Simulation summary

## GaYN$_2$ in P$\bar{4}$m2
PBE0@PBE results
theoretical VBM–CBM gap: 2.24 eV

## ScAgO$_2$ in P6$_3$/mmc
PET-OMAD-S (machine-learned potential) results
elastic stiffness c44: 2.37 GPa
Poisson's ratio (Voigt–Reuss–Hill average): 0.407